Computed values

Q: What does r2SCAN give for CaCu2Si2 (space group I4/mmm)?
A: The magnetization M is 0.00 μB per atom.

Q: What does r2SCAN give for Mg3Sb2 (magnesium antimonide) (space group Ia-3)?
A: The magnetization M is 0.00 μB per atom.